Simulation summary

compound, system, functional, remark, result
rutile SnO2, "ruthenium replacing tin, net spin moment: 3 μB for charge +1, 2 μB for charge 0", r2SCAN + one-dimensional multiphonon theory with HSE06 coupling, "other routes probably dominate; such values missed their lab check badly, and real capture can be far faster", direct multiphonon capture cross-section at 300 K (electron capture at charge +1) 5.8e-16 cm²
baddeleyite-type HfO2, "nitrogen–nitrogen complex (N_O–N_O), on O bonded to 4 Hf at 2.20 Å on average and O bonded to 4 Hf at 2.20 Å on average, magnetization 0 μB per cell at charge 0 and 1 μB per cell at charge -1, not the lowest-energy form at charge 0", DD-r2SCAN + one-dimensional multiphonon theory with HSE06 coupling, "one charge is never the lowest (negative U); a lower electronic state was found; the carrier changes its orbital on the way; from an extrapolated curve; other routes probably dominate; such values missed their lab check badly, and real capture can be far faster", direct multiphonon capture cross-section at 300 K (electron capture at charge 0) 5.9e-19 cm²